First-principles data

| crystal | symmetry | theory | mean Sb–neighbor distance (3 nearest neighbors) [angstrom] | mean As–neighbor distance (3 nearest neighbors) [angstrom] |
|---|---|---|---|---|
| monoclinic Al2InB3Sb3As3 | Cm | DFT-r2SCAN | 2.455 | 2.295 |